compound  case  method  theoretical minimum vertical band gap [eV]
wurtsalt ZnZrN₂  +1.5% equibiaxial strain in (0001)  HSEsol  3.724